First-principles data

| crystal | space group | case | theory | nearest-neighbor Ta-P distance (charge state +2) [Å] | displacement of Ta from the lattice site in charge state +2 [Å] | nearest-neighbor Ta-P distance (charge state +1) [Å] | displacement of Ta from the lattice site in charge state +1 [Å] | nearest-neighbor Ta-P distance (charge state 0) [Å] | displacement of Ta from the lattice site in charge state 0 [Å] |
|---|---|---|---|---|---|---|---|---|---|
| GaAl3P4 | P-43m, No. 215 | Ta substitutional on Ga, chemically ordered alloy | DD-RSH-CAM | 2.40 | 0.02 | 2.42 | 0.01 | 2.45 | 0.01 |